DFT results

Calculations on neutral V_In (site 4 of 4) in tetragonal As5In7Sb2 (#119) (supercell of 28 atoms) with r2SCAN yield a mean outward displacement of first-shell atoms from the defect site of -0.170 Å and a maximum host-atom displacement Δr_max of 0.201 Å.
Calculations on neutral Au_Sc in tetragonal AuPdSc2 (#123) (supercell of 32 atoms) with r2SCAN yield a mean outward displacement of first-shell atoms from the defect site of 0.023 Å and a maximum host-atom displacement Δr_max of 0.235 Å.
Calculations on a neutral N vacancy in Ti4AlSiN2 (P-6m2) (32-atom cell) with r2SCAN yield a mean outward displacement of first-shell atoms from the defect site of 0.047 Å and a maximum host-atom displacement Δr_max of 0.054 Å.
With r2SCAN, we obtain for a neutral P vacancy (4-fold site) in Y2Ir4CuP3 (P-4m2) (40-atom cell) a mean outward displacement of first-shell atoms from the defect site of 0.266 Å and a maximum host-atom displacement Δr_max of 0.266 Å.
Calculations on neutral V_Al (site 1 of 2) in orthorhombic Al3Nb12Sn (#47) (supercell of 32 atoms) with r2SCAN yield a mean outward displacement of first-shell atoms from the defect site of 0.014 Å and a maximum host-atom displacement Δr_max of 0.036 Å.
Calculations on neutral V_Ge (site 1 of 6) in tetragonal Ge11Sn (#115) (supercell of 24 atoms) with r2SCAN yield a mean outward displacement of first-shell atoms from the defect site of -0.109 Å and a maximum host-atom displacement Δr_max of 0.124 Å.
Calculations on neutral V_La in rhombohedral FeLa2LiO6 (#148) (supercell of 40 atoms) with r2SCAN (remark: not the ground state) yield a mean outward displacement of first-shell atoms from the defect site of 0.104 Å and a maximum host-atom displacement Δr_max of 0.179 Å.
With r2SCAN, we obtain for neutral V_Rh in rhombohedral AsCa2Rh3 (#166) (supercell of 24 atoms) a mean outward displacement of first-shell atoms from the defect site of 0.015 Å and a maximum host-atom displacement Δr_max of 0.084 Å.
With r2SCAN, we obtain for neutral Y_Zn (site 4 of 4) in trigonal Sc3YZn8 (#156) (supercell of 36 atoms) a mean outward displacement of first-shell atoms from the defect site of 0.121 Å and a maximum host-atom displacement Δr_max of 0.180 Å.
With r2SCAN, we obtain for a neutral Pt vacancy in Hf6PtBi (Pm-3) (32-atom cell) a mean outward displacement of first-shell atoms from the defect site of 0.076 Å and a maximum host-atom displacement Δr_max of 0.081 Å.
Calculations on a neutral Te vacancy in Mg2TeO5 (C2/c) (48-atom cell) with HSE06 yield a mean outward displacement of first-shell atoms from the defect site of 0.153 Å and a maximum host-atom displacement Δr_max of 0.520 Å.
With r2SCAN, we obtain for neutral V_Ag in cubic AgInScY (#216) (supercell of 32 atoms) a mean outward displacement of first-shell atoms from the defect site of -0.018 Å and a maximum host-atom displacement Δr_max of 0.060 Å.